Calculated properties

Q: What does PW6B95-D3(BJ)//ωB97X-D3(BJ) give for the gas-phase reaction Mo(MeCp)(CO)(NO) + Si(CH3)(OSiH3)3 → Mo(Si(OSiH3)3)(MeCp)(CH3)(CO)(NO) (second reactant: a molecular model of a methyl; surface modeled: a low-k organosilicate) (remark: not checked against measurements; the path may end in a higher isomer of the product)?
A: The reaction enthalpy at 298 K is -66.6 kJ/mol.

Q: What does ωB97M-V//ωB97X-D3(BJ) give for the gas-phase protolysis Rh(OH)Cl2 + H2O → Rh(OH)2Cl + HCl (remark: this method missed its lab check on transition metals' reaction enthalpies; a ground state's spin is unsure)?
A: The reaction enthalpy at 298 K is 39.6 kJ/mol, the Gibbs energy of reaction at 100 °C and 1 bar is 43.9 kJ/mol, the Gibbs energy of reaction at 200 °C and 1 bar is 44.7 kJ/mol, the Gibbs energy of reaction at 300 °C and 1 bar is 45.4 kJ/mol and the Gibbs energy of reaction at 400 °C and 1 bar is 46.0 kJ/mol.

Q: What does PW6B95-D3(BJ)//ωB97X-D3(BJ) give for the protonolysis reaction ScBr3 + (CH3)3CNH2 → Sc((CH3)3CNH)Br2 + HBr in the gas phase (remark: the same calculation in ωB97M-V missed its lab check on transition metals' reaction enthalpies)?
A: The reaction enthalpy at 298 K is 81.6 kJ/mol.

Q: What does PBE0-D3(BJ)//ωB97X-D3(BJ) give for gas-phase ligand exchange between HfF4 and GeH4 to form HfHF3 and GeH3F (remark: not checked against measurements)?
A: The reaction enthalpy at 298 K is 161.8 kJ/mol.

Task: estimate the r2SCAN-D4//ωB97X-D3(BJ) result for the gas-phase protolysis SiH(CH3)3 + CH3C(O)OH → Si(CH3)3(OC(CH3)(O)) + H2.
Answer: reaction enthalpy at 298 K -100.4 kJ/mol

Q: What does r2SCAN-D4//ωB97X-D3(BJ) give for the homogeneous gas reaction WBr5 + SiCl3 → WBr4 + SiBrCl3 (abstraction route) (remark: the same calculation in ωB97M-V missed its lab check on transition metals' reaction enthalpies; strong spin-orbit coupling is left out)?
A: The reaction enthalpy at 298 K is -179.2 kJ/mol.

Q: What does CCSD(T)//ωB97X-D3(BJ) give for the protonolysis reaction TaI5(g) + H2O2(g) → Ta(OOH)I4(g) + HI(g) (remark: the same calculation in ωB97M-V missed its lab check on transition metals' reaction enthalpies)?
A: The reaction enthalpy at 298 K is -35.1 kJ/mol.

Task: estimate the CCSD(T)//ωB97X-D3(BJ) result for the protonolysis reaction SiBr(OH)3(g) + H2O(g) → Si(OH)4(g) + HBr(g).
Answer: reaction enthalpy at 298 K -25.4 kJ/mol

Task: estimate the ωB97M-V//ωB97X-D3(BJ) result for the gas-phase protolysis SiH(N(CH3)2)3 + CH3SH → SiH(N(CH3)2)2(SCH3) + HN(CH3)2.
Answer: reaction enthalpy at 298 K 6.9 kJ/mol, Gibbs energy of reaction at 100 °C and 1 bar 1.9 kJ/mol, Gibbs energy of reaction at 200 °C and 1 bar 0.7 kJ/mol, Gibbs energy of reaction at 300 °C and 1 bar -0.5 kJ/mol and Gibbs energy of reaction at 400 °C and 1 bar -1.6 kJ/mol

Q: What does CCSD(T)//ωB97X-D3(BJ) give for gas-phase ligand exchange between SiF3CH3 and Al(CH3)3 to form SiF2(CH3)2 and Al(CH3)2F (remark: not checked against measurements)?
A: The reaction enthalpy at 298 K is -47.5 kJ/mol.

Task: estimate the r2SCAN-D4//ωB97X-D3(BJ) result for the gas-phase protolysis SiCl3F + HF → SiCl2F2 + HCl.
Answer: reaction enthalpy at 298 K -57.0 kJ/mol

Task: estimate the PW6B95-D3(BJ)//ωB97X-D3(BJ) result for the protonolysis reaction In(OH)F2(g) + H2O(g) → In(OH)2F(g) + HF(g).
Answer: reaction enthalpy at 298 K 22.4 kJ/mol

Q: What does ωB97M-V//ωB97X-D3(BJ) give for the gas-phase formation of BBr2SiCl3 and SiBrCl3 from BBr3 and Si2Cl6 by silylation (remark: not checked against measurements)?
A: The reaction enthalpy at 298 K is -13.1 kJ/mol, the Gibbs energy of reaction at 100 °C and 1 bar is -19.7 kJ/mol, the Gibbs energy of reaction at 200 °C and 1 bar is -21.6 kJ/mol, the Gibbs energy of reaction at 300 °C and 1 bar is -23.5 kJ/mol and the Gibbs energy of reaction at 400 °C and 1 bar is -25.4 kJ/mol.

Q: What does ωB97M-V//ωB97X-D3(BJ) give for the gas-phase reaction Hf(MeCp)2(CH3)2 + SiH(NH2)3 → HfH(MeCp)(CH3)2 + Si(NH2)3(cyclo[C(CH3)CHCHCHCH]) (second reactant: a molecular model of a hydride on nitride; surface modeled: silicon nitride) (remark: not checked against measurements)?
A: The reaction enthalpy at 298 K is 191.2 kJ/mol, the Gibbs energy of reaction at 100 °C and 1 bar is 169.9 kJ/mol, the Gibbs energy of reaction at 200 °C and 1 bar is 165.1 kJ/mol, the Gibbs energy of reaction at 300 °C and 1 bar is 160.3 kJ/mol and the Gibbs energy of reaction at 400 °C and 1 bar is 155.6 kJ/mol.

Task: estimate the ωB97M-V//ωB97X-D3(BJ) result for the protolysis of CpRh(C2H4)2 by CH3SH in the gas phase, giving Rh(C2H4)2(CH3S) and cyclopentadiene (remark: this method missed its lab check on transition metals' reaction enthalpies).
Answer: reaction enthalpy at 298 K 118.3 kJ/mol, Gibbs energy of reaction at 100 °C and 1 bar 115.4 kJ/mol, Gibbs energy of reaction at 200 °C and 1 bar 114.6 kJ/mol, Gibbs energy of reaction at 300 °C and 1 bar 113.9 kJ/mol and Gibbs energy of reaction at 400 °C and 1 bar 113.3 kJ/mol

Task: estimate the r2SCAN-D4//ωB97X-D3(BJ) result for the ligand swap between (cod)Pt(CH3)2 and Al(CH3)2Cl in the gas phase, forming (cod)Pt(CH3)Cl + Al(CH3)3 (cod: 1,5-cyclooctadiene) (remark: not checked against measurements).
Answer: reaction enthalpy at 298 K 51.9 kJ/mol

Q: What does CCSD(T)//ωB97X-D3(BJ) give for the protonolysis reaction Al(C2H5)(NH2)2(g) + NH3(g) → Al(NH2)3(g) + C2H6(g)?
A: The reaction enthalpy at 298 K is -93.1 kJ/mol.

Q: What does ωB97M-V//ωB97X-D3(BJ) give for gas-phase ligand exchange between SiH(OCH3)3 and BH3 to form SiH2(OCH3)2 and BH2OCH3 (remark: not checked against measurements)?
A: The reaction enthalpy at 298 K is -35.5 kJ/mol, the Gibbs energy of reaction at 100 °C and 1 bar is -40.0 kJ/mol, the Gibbs energy of reaction at 200 °C and 1 bar is -41.8 kJ/mol, the Gibbs energy of reaction at 300 °C and 1 bar is -43.6 kJ/mol and the Gibbs energy of reaction at 400 °C and 1 bar is -45.4 kJ/mol.

Task: estimate the r2SCAN-D4//ωB97X-D3(BJ) result for the gas-phase protolysis Rh(hfac)(CO)2 + HN(CH3)2 → Rh(N(CH3)2)(CO)2 + Hhfac (Hhfac: hexafluoroacetylacetone (enol), hfac: hexafluoroacetylacetonate) (remark: the same calculation in ωB97M-V missed its lab check on transition metals' reaction enthalpies).
Answer: reaction enthalpy at 298 K 135.5 kJ/mol

Task: estimate the PBE0-D3(BJ)//ωB97X-D3(BJ) result for the gas-phase abstraction Co(tmeda)Cl2 + O → Co(CH3N(CH2)CH2CH2N(CH3)CH3)Cl2 + OH (tmeda: tetramethylethylenediamine) (remark: the same calculation in ωB97M-V missed its lab check on transition metals' reaction enthalpies; spin-contaminated).
Answer: reaction enthalpy at 298 K -75.0 kJ/mol

Task: estimate the PBE0-D3(BJ)//ωB97X-D3(BJ) result for the gas-phase protolysis NbH3Cp2 + HCOOH → NbH3(HCOO)Cp + CpH (remark: the same calculation in ωB97M-V missed its lab check on transition metals' reaction enthalpies).
Answer: reaction enthalpy at 298 K 102.7 kJ/mol

Task: estimate the CCSD(T)//ωB97X-D3(BJ) result for the gas-phase abstraction RhH(CO)4 + O → Rh(CO)4 + OH (remark: the same calculation in ωB97M-V missed its lab check on transition metals' reaction enthalpies).
Answer: reaction enthalpy at 298 K -132.3 kJ/mol

Q: What does CCSD(T)//ωB97X-D3(BJ) give for VOCl3 + Si2H6 → V(SiH3O)(SiH3)Cl3 (addition, gas phase) (remark: not checked against measurements; a species has a lower, rearranged form)?
A: The reaction enthalpy at 298 K is -21.3 kJ/mol.

Task: estimate the PBE0-D3(BJ)//ωB97X-D3(BJ) result for the protonolysis reaction RhF6(g) + HCOOH(g) → Rh(HCOO)F5(g) + HF(g) (remark: the same calculation in ωB97M-V missed its lab check on transition metals' reaction enthalpies; a species has a lower, rearranged form).
Answer: reaction enthalpy at 298 K -62.5 kJ/mol

Q: What does PW6B95-D3(BJ)//ωB97X-D3(BJ) give for the bimolecular gas-phase insertion step SiCl2 + SiH(CH3)3 → CH3Si(CH3)2SiHCl2?
A: The reaction enthalpy at 298 K is -141.6 kJ/mol.

Task: estimate the PW6B95-D3(BJ)//ωB97X-D3(BJ) result for the gas-phase abstraction WF6 + GeH3 → WF5 + GeH3F (remark: the same calculation in ωB97M-V missed its lab check on transition metals' reaction enthalpies; strong spin-orbit coupling is left out).
Answer: reaction enthalpy at 298 K -34.4 kJ/mol

Task: estimate the PW6B95-D3(BJ)//ωB97X-D3(BJ) result for the gas-phase abstraction Co(tmeda)Cl2 + CH3 → Co(CH3N(CH2)CH2CH2N(CH3)CH3)Cl2 + CH4 (tmeda: tetramethylethylenediamine) (remark: the same calculation in ωB97M-V missed its lab check on transition metals' reaction enthalpies; spin-contaminated).
Answer: reaction enthalpy at 298 K -90.3 kJ/mol

Task: estimate the PBE0-D3(BJ)//ωB97X-D3(BJ) result for the gas-phase protolysis Al(CH3)3 + CH3C(O)OH → Al(CH3C(O)O)(CH3)2 + CH4.
Answer: reaction enthalpy at 298 K -215.9 kJ/mol

Q: What does PBE0-D3(BJ)//ωB97X-D3(BJ) give for the gas-phase reaction Mo(CO)5 + C6H5OH → MoH(OC6H5)(CO)5 (second reactant: a molecular model of a phenolic hydroxyl; surface modeled: an oxidised carbon mask, or a resist) (remark: not checked against measurements; the path may end in a higher isomer of the product)?
A: The reaction enthalpy at 298 K is 12.2 kJ/mol.

Task: estimate the ωB97M-V//ωB97X-D3(BJ) result for gas-phase ligand exchange between ZrF4 and GeH4 to form ZrHF3 and GeH3F (remark: not checked against measurements).
Answer: reaction enthalpy at 298 K 163.7 kJ/mol, Gibbs energy of reaction at 100 °C and 1 bar 154.3 kJ/mol, Gibbs energy of reaction at 200 °C and 1 bar 151.8 kJ/mol, Gibbs energy of reaction at 300 °C and 1 bar 149.2 kJ/mol and Gibbs energy of reaction at 400 °C and 1 bar 146.6 kJ/mol

Task: estimate the PBE0-D3(BJ)//ωB97X-D3(BJ) result for the gas-phase reaction of InCl3 with Al(N(CH3)2)3 giving In(N(CH3)2)Cl2 and Al(N(CH3)2)2Cl by ligand exchange (remark: not checked against measurements).
Answer: reaction enthalpy at 298 K 4.5 kJ/mol

Task: estimate the PBE0-D3(BJ)//ωB97X-D3(BJ) result for the protonolysis reaction SiH(CH3)3(g) + CH3CH2OH(g) → SiH(CH3)2(OCH2CH3)(g) + CH4(g).
Answer: reaction enthalpy at 298 K -99.6 kJ/mol